DFT results

crystal  symmetry  theory  result
LaGa3  C2/m, no. 12  r²SCAN  interband ε2 (3 eV) 19; interband ε2 (5 eV) 9.1
Y3Ag3Zn2  P-62m, no. 189  r²SCAN  interband ε2 (0.5 eV) 85; interband ε2 (0.75 eV) 47; interband ε2 (1 eV) 32; interband ε2 (1.25 eV) 24; interband ε2 (1.5 eV) 12; interband ε2 (2 eV) 17
La3GaO  Pm-3m, no. 221  r2SCAN+rVV10  interband ε2 (0.5 eV) 31; interband ε2 (0.75 eV) 32; interband ε2 (1 eV) 29; interband ε2 (1.25 eV) 26; interband ε2 (1.5 eV) 30; interband ε2 (2 eV) 19
Y6PdAg5  Cmmm, no. 65  r²SCAN  interband ε2 (0.5 eV) 55; interband ε2 (0.75 eV) 47; interband ε2 (1 eV) 22; interband ε2 (1.25 eV) 9.3; interband ε2 (1.5 eV) 5.4; interband ε2 (2 eV) 5.8
Zr2FeRh  P4/mmm, no. 123  r²SCAN  interband ε2 (0.5 eV) 60; interband ε2 (0.75 eV) 53; interband ε2 (1 eV) 37; interband ε2 (1.25 eV) 26; interband ε2 (1.5 eV) 23; interband ε2 (2 eV) 18
YAg8  I4/mmm, no. 139  r²SCAN  interband ε2 (3 eV) 4.2; interband ε2 (5 eV) 5.5
NbMn4P2  P4_2/mnm, no. 136  r²SCAN  interband ε2 (3 eV) 17; interband ε2 (5 eV) 9.1
La2NiCuCd4  Amm2, no. 38  r²SCAN  interband ε2 (3 eV) 12; interband ε2 (5 eV) 5.9
PtAu2Ga2Sn2  C2/m, no. 12  r²SCAN  interband ε2 (0.5 eV) 79; interband ε2 (0.75 eV) 62; interband ε2 (1 eV) 44; interband ε2 (1.25 eV) 36; interband ε2 (1.5 eV) 28; interband ε2 (2 eV) 21
LaAgGaAl2  Imm2, no. 44  r²SCAN  interband ε2 (3 eV) 16; interband ε2 (5 eV) 7.7
Sr2InBi4  P-4m2, no. 115  r2SCAN+rVV10  interband ε2 (3 eV) 11; interband ε2 (5 eV) 6.9
Y3Mg3PtCuAg  P-6  r²SCAN  interband ε2 (3 eV) 7.6; interband ε2 (5 eV) 6.3
Mg3Pt2  P-3m1  r²SCAN  interband ε2 (3 eV) 8.3; interband ε2 (5 eV) 3.4
LaCrMnC2  I-4m2  r²SCAN  interband ε2 (3 eV) 10; interband ε2 (5 eV) 9.9
TiNi6Al5  Immm  r²SCAN  interband ε2 (3 eV) 11; interband ε2 (5 eV) 9.2
WMnRhIr  Pmmm, no. 47  r²SCAN  interband ε2 (0.5 eV) 38; interband ε2 (0.75 eV) 37; interband ε2 (1 eV) 33; interband ε2 (1.25 eV) 28; interband ε2 (1.5 eV) 29; interband ε2 (2 eV) 44
Mg2PtAu4  I4/mmm  r²SCAN  interband ε2 (0.5 eV) 52; interband ε2 (0.75 eV) 43; interband ε2 (1 eV) 51; interband ε2 (1.25 eV) 45; interband ε2 (1.5 eV) 41; interband ε2 (2 eV) 19
Sr2Ag2Sn3  Cmcm, no. 63  r²SCAN  interband ε2 (0.5 eV) 22; interband ε2 (0.75 eV) 18; interband ε2 (1 eV) 14; interband ε2 (1.25 eV) 8.9; interband ε2 (1.5 eV) 9.7; interband ε2 (2 eV) 21
ScMg8Pd6  R-3  r²SCAN  interband ε2 (3 eV) 8.4; interband ε2 (5 eV) 3.0
Pt6GaSn  P4/mmm, no. 123  r²SCAN  interband ε2 (3 eV) 18; interband ε2 (5 eV) 8.4
Sr2PdAu3As4  P-4m2, no. 115  r²SCAN  interband ε2 (0.5 eV) 47; interband ε2 (0.75 eV) 55; interband ε2 (1 eV) 34; interband ε2 (1.25 eV) 19; interband ε2 (1.5 eV) 11; interband ε2 (2 eV) 8.6
Sr2NiO3F  I4mm, no. 107  r2SCAN+U  interband ε2 (0.5 eV) 10; interband ε2 (0.75 eV) 15; interband ε2 (1 eV) 5.7; interband ε2 (1.25 eV) 2.6; interband ε2 (1.5 eV) 1.9; interband ε2 (2 eV) 0.91
BaAg2BiAs  P4/nmm  r2SCAN+rVV10  interband ε2 (0.5 eV) 20; interband ε2 (0.75 eV) 20; interband ε2 (1 eV) 10; interband ε2 (1.25 eV) 7.5; interband ε2 (1.5 eV) 5.1; interband ε2 (2 eV) 8.9
LaNi3  R-3m  r²SCAN  interband ε2 (0.5 eV) 32; interband ε2 (0.75 eV) 35; interband ε2 (1 eV) 29; interband ε2 (1.25 eV) 21; interband ε2 (1.5 eV) 21; interband ε2 (2 eV) 17